First-principles data

rev-vdW-DF2 run on unmodified copper (111), ordered monolayer of the thiol C7H8S (R-SH → RS* + ½ H2, R = benzyl), 3.64 molecules per nm², 1 per cell (remark: this kind of calculation missed its lab check; without the metal adatoms that real thiolates bind) finished: monolayer thickness (from the uncoated surface's top atom to the molecules', not counting H) = 6.1 Å
rev-vdW-DF2 run on unmodified molybdenum (110), ordered monolayer of the phosphonic acid C11H25O4P (R-PO(OH)2 → RPO3H* + ½ H2, R = 11-hydroxyundecyl), 3.58 molecules per nm², 1 per cell (remark: this kind of calculation missed its lab check) finished: monolayer thickness (from the uncoated surface's top atom to the molecules', not counting H) = 12.3 Å
rev-vdW-DF2 run on clean Cu2O(111) surface, ordered monolayer of C6H6O (R-OH → RO* + H*, R = phenyl, H* on a surface anion), 4.84 molecules per nm², 3 per cell (remark: this kind of calculation missed its lab check; a non-stoichiometric surface may be more stable; not every molecule is bonded to the surface; protons moved, so the layer isn't quite the equation's product; includes a rearrangement of the surface) finished: monolayer thickness (from the uncoated surface's top atom to the molecules', not counting H) = 4.7 Å
rev-vdW-DF2 run on unmodified iridium (111), ordered monolayer of the phosphonic acid C12H27O3P (R-PO(OH)2 → RPO3H* + ½ H2, R = dodecyl), 4.49 molecules per nm², 2 per cell (remark: this kind of calculation missed its lab check) finished: monolayer thickness (from the uncoated surface's top atom to the molecules', not counting H) = 14.7 Å